Ir5PSc (P4/mmm); r²SCAN; ⟨q_Bader⟩(Sc) 1.65 e; ⟨q_Bader⟩(Ir) -0.35 e; ⟨q_Bader⟩(P) 0.11 e
Ca2Ni2Sn3 (C2/m); r²SCAN; ⟨q_Bader⟩(Ca) 1.34 e; ⟨q_Bader⟩(Ni) -0.71 e; ⟨q_Bader⟩(Sn) -0.42 e
LaSr3 (P63/mmc); r²SCAN; ⟨q_Bader⟩(Sr) 0.70 e; ⟨q_Bader⟩(La) -2.10 e
Ta3TiW4 (Immm); r²SCAN; ⟨q_Bader⟩(Ti) 1.18 e; ⟨q_Bader⟩(Ta) 0.28 e; ⟨q_Bader⟩(W) -0.50 e